Formula; Symmetry; Method; Remark; Result
Ga3Al3P2As4; P3m1, no. 156; DFT-r2SCAN; -; directional harmonic mean hole mass ⟨1/mh*⟩⁻¹ 0.250 m₀
Cd3Zn2Se2S2Te; Imm2; optPBE-vdW; -; "directional harmonic mean hole mass ⟨1/mh*⟩⁻¹ 0.558 m₀; energy relative to the composition-weighted average of Cd3Zn2Se4Te and Cd3Zn2S4Te in their Imm2 forms -0.945 meV/atom"
CsRbK4Te2H2; I4/mmm, no. 139; revTPSS; -; directional harmonic mean hole mass ⟨1/mh*⟩⁻¹ 0.777 m₀
InAl3P2Sb2; C2, no. 5; r2SCAN+SOC; -; directional harmonic mean hole mass ⟨1/mh*⟩⁻¹ 0.253 m₀
Rb2AuI; Fm-3m, no. 225; SCAN+rVV10; -; directional harmonic mean hole mass ⟨1/mh*⟩⁻¹ 0.763 m₀
Al3NP2; Imm2; AM05; doubtful: the gap is so narrow that the bands may be inverted; directional harmonic mean hole mass ⟨1/mh*⟩⁻¹ 0.499 m₀
KBiF4; P4/mmm, no. 123; DFT (LDA); doubtful; directional harmonic mean hole mass ⟨1/mh*⟩⁻¹ 2.401 m₀
Ag3AlGa2O6; C2/m, no. 12; DFT-PBEsol; doubtful; directional harmonic mean hole mass ⟨1/mh*⟩⁻¹ 1.101 m₀
AuSbO4; C2/c, no. 15; DFT-r2SCAN; doubtful; directional harmonic mean hole mass ⟨1/mh*⟩⁻¹ 4.080 m₀
Zn3CdO2SeS; P1, no. 1; DFT-r2SCAN; doubtful; directional harmonic mean hole mass ⟨1/mh*⟩⁻¹ 0.424 m₀
LaTlOSe2; Aem2, no. 39; DFT-HSE06; doubtful; directional harmonic mean hole mass ⟨1/mh*⟩⁻¹ 0.978 m₀
RbMgAuS2; Cmme; SOGGA; doubtful; directional harmonic mean hole mass ⟨1/mh*⟩⁻¹ 0.409 m₀
NaLi2P; R3m, no. 160; DFT-r2SCAN; doubtful; directional harmonic mean hole mass ⟨1/mh*⟩⁻¹ 0.490 m₀
AgPbCl3; Pm, no. 6; mBJ; doubtful; directional harmonic mean hole mass ⟨1/mh*⟩⁻¹ 1.957 m₀
LaHgO6I; P312; MS1; -; directional harmonic mean hole mass ⟨1/mh*⟩⁻¹ 3.511 m₀
Sr2ZnPbTe4; P2/m, no. 10; DFT-PBEsol; -; "directional harmonic mean hole mass ⟨1/mh*⟩⁻¹ 0.634 m₀; Voigt–Reuss–Hill shear modulus 14.05 GPa; Hill Young's modulus EH 37.87 GPa; isotropic Poisson ratio (VRH) 0.348; vL (polycrystal) 3.128 km/s"